With PBEsol + Landauer transport, we obtain for P at the Σ19 (331)[1-10] symmetric tilt grain boundary in fcc Cu (substitutional solute on the Cu site, 0.9 atoms nm⁻²) (remark: the same calculation in r2SCAN missed its lab check on pure metals' clean boundaries; may not be converged) an excess specific resistance relative to the clean boundary of 0.039 fΩ m², an AR of 0.291 fΩ m², a mean electron reflectance of 25.2 % and a Landauer conductance per unit area of 0.8652 ×10¹⁵ S/m².

Calculations on C_i at the asymmetric Σ27 GB of fcc Ir, (1 -4 1)/(-11 -4 5), θ = 35.4° (site at rank 2 of 148 in descending stability according to a machine-learned interatomic potential, solute atoms per area 1.06 nm⁻²) with r2SCAN + Landauer transport (remark: this method missed its lab check on pure metals' clean boundaries) yield an excess specific resistance relative to the clean boundary of 0.035 fΩ m², an AR of 0.657 fΩ m², an electron reflection coefficient R (mean), (1 -4 1) side incidence of 57.6 %, an electron reflection coefficient R (mean), (-11 -4 5) side incidence of 56.8 % and a Landauer conductance per unit area of 0.8710 ×10¹⁵ S/m².

Calculations on Ta at the [1-10]-tilt Σ3 (112) coherent twin boundary in body-centered cubic W (substitutional solute on the W site, 2.71 atoms nm⁻²) with PBEsol + Landauer transport (remark: the same calculation in r2SCAN missed its lab check on pure metals' clean boundaries; the solute hardly binds there; the solute's site lies off the boundary plane; may not be converged) yield an excess specific resistance relative to the clean boundary of 0.061 fΩ m², an AR of 1.02 fΩ m², a mean electron reflectance of 48.6 % and a Landauer conductance per unit area of 0.4739 ×10¹⁵ S/m².

With r2SCAN + Landauer transport, we obtain for Mg solute at the fcc Rh Σ3 (112)[1-10] STGB (substitutional solute on the Rh site, 1.41 atoms nm⁻²) (remark: this method missed its lab check on pure metals' clean boundaries; may not be converged) an excess specific resistance relative to the clean boundary of 0.038 fΩ m², an AR of 0.405 fΩ m², a mean electron reflectance of 48.4 % and a Landauer conductance per unit area of 1.193 ×10¹⁵ S/m².